DFT results

The Bi–Se complex (Bi(Si)–Se(Si)) in silicon-I (energetically preferred configuration in each charge state) was studied in hybrid DFT (HSE06), where its relaxation volume (charge +1, Fermi level at the valence band top) equals 18.1 Å³, its relaxation volume (charge +1, Fermi level at the conduction band bottom) equals 15.2 Å³, its slope of the formation energy with tensile biaxial strain in the (001) plane (charge +1, Fermi level at the valence band top) equals -139 meV/%, its slope of the formation energy with tensile strain under uniaxial stress along [110] (charge +1, Fermi level at the valence band top, minimum over orientations) equals -99 meV/% and its slope of the formation energy with tensile strain under uniaxial stress along [110] (charge +1, Fermi level at the valence band top, maximum over orientations) equals -31 meV/%.

The Sc–vacancy complex (Sc(Hf)–V(O)) in hafnia (HfO2) in #29 (energetically preferred configuration in each charge state) was studied in DD-r2SCAN (remark: not checked against measurements), where its relaxation volume (charge +1, Fermi level at the valence band top) equals 0.3 Å³, its relaxation volume (charge +1, Fermi level at the conduction band bottom) equals 2.2 Å³, its slope of the formation energy with tensile biaxial strain in the (001) plane (charge +1, Fermi level at the valence band top) equals 49 meV/% and its slope of the formation energy with tensile strain under uniaxial stress along [100] (charge +1, Fermi level at the valence band top) equals 11 meV/%.

The C–O complex (C(B)–O(N)) in boron nitride (BN) in #216 (energetically preferred configuration in each charge state) was studied in hybrid DFT (HSE06) (remark: not checked against measurements), where its relaxation volume (charge +1, Fermi level at the valence band top) equals 1.2 Å³, its relaxation volume (charge +1, Fermi level at the conduction band bottom) equals 1.7 Å³, its slope of the formation energy with tensile biaxial strain in the (001) plane (charge +1, Fermi level at the valence band top) equals -46 meV/%, its slope of the formation energy with tensile strain under uniaxial stress along [110] (charge +1, Fermi level at the valence band top, minimum over orientations) equals -102 meV/% and its slope of the formation energy with tensile strain under uniaxial stress along [110] (charge +1, Fermi level at the valence band top, maximum over orientations) equals 55 meV/%.

Within DD-r2SCAN, the Ca–F complex (Ca(Y)–F(O)) in cubic yttria in #206 (energetically preferred configuration in each charge state) (remark: not checked against measurements) is found to have a relaxation volume (charge -1, Fermi level at the valence band top) of 5.0 Å³ and a relaxation volume (charge -1, Fermi level at the conduction band bottom) of 0.3 Å³.

Cu on Ga's site next to Sn on Ga's site in zinc-blende GaAs in F-43m (in its lowest form at each charge) was studied in DFT (r2SCAN), where its relaxation volume (charge -1, Fermi level at the valence band top) equals 6.0 Å³, its relaxation volume (charge -1, Fermi level at the conduction band bottom) equals -11.7 Å³, its slope of the formation energy with tensile biaxial strain in the (001) plane (charge -1, Fermi level at the valence band top, minimum over orientations) equals -32 meV/%, its slope of the formation energy with tensile biaxial strain in the (001) plane (charge -1, Fermi level at the valence band top, maximum over orientations) equals -30 meV/%, its slope of the formation energy with tensile strain under uniaxial stress along [110] (charge -1, Fermi level at the valence band top, minimum over orientations) equals -17 meV/% and its slope of the formation energy with tensile strain under uniaxial stress along [110] (charge -1, Fermi level at the valence band top, maximum over orientations) equals -15 meV/%.

The Sn–vacancy complex (Sn(Ge)–V(Ge)) in germanium-I (energetically preferred configuration in each charge state) was studied in DFT (r2SCAN), where its relaxation volume (charge -2, Fermi level at the valence band top) equals -14.2 Å³, its relaxation volume (charge -2, Fermi level at the conduction band bottom) equals -29.1 Å³, its slope of the formation energy with tensile biaxial strain in the (001) plane (charge -2, Fermi level at the valence band top) equals 83 meV/%, its slope of the formation energy with tensile strain under uniaxial stress along [110] (charge -2, Fermi level at the valence band top, minimum over orientations) equals -32 meV/% and its slope of the formation energy with tensile strain under uniaxial stress along [110] (charge -2, Fermi level at the valence band top, maximum over orientations) equals 113 meV/%.

Within DD-r2SCAN, the Ca–Mg complex (Ca(Ga)–Mg(Ga)) in β-gallium(III) oxide in #12 (energetically preferred configuration in each charge state) (remark: the pair may not be bound; not checked against measurements) is found to have a relaxation volume (charge -1, Fermi level at the valence band top) of 16.8 Å³ and a relaxation volume (charge -1, Fermi level at the conduction band bottom) of 9.7 Å³.

One C atom captured by the B monovacancy in tantalum diboride (TaB2) in #191 (C coordinated by 3 B) was studied in DFT (r2SCAN) (remark: the real crystal is probably full of vacancies, unlike this ideal one; rough, from a coarse k-mesh), where its relaxation volume equals 0.6 Å³.

Within hybrid DFT (HSE06), Mn replacing B (Mn(B)) in c-boron arsenide (energetically preferred configuration in each charge state) (remark: not checked against measurements) is found to have a relaxation volume (charge +1, Fermi level at the valence band top) of 16.5 Å³, a relaxation volume (charge +1, Fermi level at the conduction band bottom) of 15.5 Å³, a slope of the formation energy with tensile biaxial strain in the (001) plane (charge +1, Fermi level at the valence band top, minimum over orientations) of -274 meV/%, a slope of the formation energy with tensile biaxial strain in the (001) plane (charge +1, Fermi level at the valence band top, maximum over orientations) of -206 meV/%, a slope of the formation energy with tensile strain under uniaxial stress along [110] (charge +1, Fermi level at the valence band top, minimum over orientations) of -188 meV/% and a slope of the formation energy with tensile strain under uniaxial stress along [110] (charge +1, Fermi level at the valence band top, maximum over orientations) of -81 meV/%.

S on C's site next to interstitial C in 4H-SiC in P63mc (in its lowest form at each charge) was studied in hybrid DFT (HSE06) (remark: not checked against measurements), where its relaxation volume (charge +1, Fermi level at the valence band top) equals 20.8 Å³, its relaxation volume (charge +1, Fermi level at the conduction band bottom) equals 21.2 Å³, its slope of the formation energy with tensile biaxial strain in the (001) plane (charge +1, Fermi level at the valence band top) equals -741 meV/%, its slope of the formation energy with tensile strain under uniaxial stress along [100] (charge +1, Fermi level at the valence band top, minimum over orientations) equals -395 meV/% and its slope of the formation energy with tensile strain under uniaxial stress along [100] (charge +1, Fermi level at the valence band top, maximum over orientations) equals -134 meV/%.

Within DD-r2SCAN, Os replacing Zn (Os(Zn)) in zincite (zinc(II) oxide) (energetically preferred configuration in each charge state) (remark: not checked against measurements) is found to have a relaxation volume (charge +2, Fermi level at the valence band top) of 10.8 Å³, a relaxation volume (charge +2, Fermi level at the conduction band bottom) of 15.8 Å³, a slope of the formation energy with tensile biaxial strain in the (001) plane (charge +2, Fermi level at the valence band top) of -183 meV/% and a slope of the formation energy with tensile strain under uniaxial stress along [100] (charge +2, Fermi level at the valence band top) of -50 meV/%.

Within DFT (r2SCAN), one added atom of copper in cobalt disilicide (CoSi2) in #225 (in a Co site, the original Co pushed off it) is found to have a relaxation volume (192-site supercell) of 6.5 Å³, a distance from the defect atom to the nearest Si atom of 2.39 Å and a Bader charge of the Cu defect atom of -0.73 e.

Pt on Co's site next to a vacancy of Co in hcp Co in P63/mmc (in the lowest form on its migration path) was studied in DFT-PBEsol (remark: a rival form or path lies close; the same calculation in RPBE missed its lab check), where its relaxation volume equals 2.1 Å³.

Within DFT (r2SCAN), F on O's site next to N on O's site in ZrSiO4 in I41/amd (in its lowest form at each charge) (remark: not checked against measurements) is found to have a relaxation volume (charge 0) of 3.1 Å³, a slope of the formation energy with tensile biaxial strain in the (001) plane (charge 0) of -50 meV/%, a slope of the formation energy with tensile strain under uniaxial stress along [100] (charge 0, minimum over orientations) of -47 meV/% and a slope of the formation energy with tensile strain under uniaxial stress along [100] (charge 0, maximum over orientations) of -1 meV/%.

Cr replacing Sn (Cr(Sn)) in tetragonal rutile stannic oxide (energetically preferred configuration in each charge state) was studied in DD-r2SCAN (remark: not checked against measurements), where its relaxation volume (charge 0) equals -8.0 Å³.

The Si–vacancy complex (Si(Ge)–V(O)) in rutile germania in #136 (energetically preferred configuration in each charge state) was studied in DFT (r2SCAN) (remark: not checked against measurements), where its relaxation volume (charge 0) equals -0.7 Å³, its slope of the formation energy with tensile biaxial strain in the (001) plane (charge 0) equals -128 meV/% and its slope of the formation energy with tensile strain under uniaxial stress along [100] (charge 0) equals -34 meV/%.